| formula | space group | theory | result |
|---|---|---|---|
| Na2MoCl6 | R-3 | r²SCAN+U+rVV10 | mh (∥ ab) 3.2 m_0; c-axis hole effective mass 5.0 m_0 |
| Bi2Ge3Te6 | R-3m | r²SCAN+rVV10 | mh (∥ ab) 0.16 m_0; c-axis hole effective mass 0.40 m_0 |
| Ca2Cu2HfS5 | C2/m | DFT-r2SCAN | hole effective mass along [010] 0.45 m_0; c-axis hole effective mass 1.4 m_0; hole effective mass perpendicular to the bc plane 3.0 m_0 |
| Rb2Mg2InBr7 | I4/mmm | r²SCAN+rVV10 | mh (∥ ab) 1.6 m_0 |
| LaAuS2 | Pnnm | r²SCAN+rVV10 | hole effective mass along [010] 0.65 m_0; hole effective mass along a 0.93 m_0; c-axis hole effective mass 1.1 m_0 |
| Ca2GeSe4 | P21 | r²SCAN+rVV10 | hole effective mass along [010] 0.76 m_0; mh at 8° to the (001) plane normal 1.9 m_0; hole effective mass at 8° from the a axis 2.8 m_0 |
| Mg14TiVO16 | Pmmm | r²SCAN+U | hole effective mass along a 14 m_0; c-axis hole effective mass 28 m_0 |
| CaMg30CrO32 | P4/mmm | r²SCAN+U | c-axis hole effective mass 12 m_0 |
| Al2VO5 | Cmcm | r²SCAN+U | c-axis hole effective mass 3.1 m_0; hole effective mass along [010] 3.9 m_0; hole effective mass along a 4.3 m_0 |
| ZnTlSb | Pnma | r²SCAN+rVV10 | hole effective mass along a 0.25 m_0; c-axis hole effective mass 0.29 m_0; hole effective mass along [010] 0.33 m_0 |
| La2FePdO6 | C2/m | r²SCAN+U | hole effective mass at 6° from the normal to the bc plane 0.44 m_0; mh* (6° from c) 2.5 m_0; hole effective mass along [010] 2.9 m_0 |
| RbCeF4 | Pnma | r²SCAN+U | hole effective mass along [010] 19 m_0 |
| KPdF5 | C2/c | DFT-r2SCAN | hole effective mass at 7° from the normal to the bc plane 17 m_0; mh* (7° from c) 26 m_0; hole effective mass along [010] 30 m_0 |
| YbFeF6 | R-3 | r²SCAN+U | mh (∥ ab) 17 m_0; c-axis hole effective mass 16 m_0 |
| RbAu3Se2 | P-3m1 | r²SCAN+rVV10 | mh (∥ ab) 0.39 m_0; c-axis hole effective mass 0.96 m_0 |
| CaAu2GeSe4 | I222 | r²SCAN+rVV10 | hole effective mass along [010] 0.40 m_0; c-axis hole effective mass 0.51 m_0; hole effective mass along a 2.2 m_0 |
| Cu2MgSiTe3S | Cm | r²SCAN+rVV10 | hole effective mass at 11° from the normal to the bc plane 0.25 m_0; mh* (11° from c) 1.2 m_0; hole effective mass along [010] 2.3 m_0 |
| LaNpO5 | C2/c | DFT-r2SCAN | c-axis hole effective mass 0.98 m_0; hole effective mass along [010] 1.2 m_0; hole effective mass perpendicular to the bc plane 9.4 m_0 |
| Cs2CuMnI6 | I4/mmm | r²SCAN+U+rVV10 | mh (∥ ab) 0.57 m_0; c-axis hole effective mass 8.9 m_0 |
| AgNiRhF6 | P42nm | r²SCAN+U | mh (∥ ab) 34 m_0; c-axis hole effective mass 26 m_0 |
| Ag4Cl3F | Pmmn | DFT-r2SCAN | hole effective mass along a 0.51 m_0; c-axis hole effective mass 3.1 m_0; hole effective mass along [010] 9.6 m_0 |
| MgMn6Nb4O18 | P3 | r²SCAN+U | mh (∥ ab) 6.6 m_0 |
| Li2PbThSe4 | P2/m | r²SCAN+rVV10 | mh at 19° to the (001) plane normal 0.40 m_0; hole effective mass along [010] 0.59 m_0; hole effective mass at 19° from the a axis 3.5 m_0 |
| Sr2ScAlO5 | Cmc21 | DFT-r2SCAN | c-axis hole effective mass 1.9 m_0; hole effective mass along a 5.1 m_0; hole effective mass along [010] 7.7 m_0 |